Simulation summary

crystal & system & functional & E_mix (reference: Ga3Se2S and Al3Se2S sheets of the same type) [meV atom⁻¹] \\
\hline
Al2GaSe2S & sheet & DFT-LDA & -11.96 \\